First-principles data

compound, case, functional, remark, quadrupole coupling eQVzz/h of ⁶⁹Ga [MHz], net spin on the atom (in its Voronoi cell) [electrons]
wurtzite GaN, "Sc–vacancy defect pair (Sc(Ga)–v(N)), charge -1, spin 1, about Cs symmetry, nucleus: Ga with 4 N at 1.92 to 1.95 Å, 5.42 Å from the atom with the most spin, mean of 2 alike", PBEsol on HSE06 geometries, the ground state is unsure, -5.15, 0.012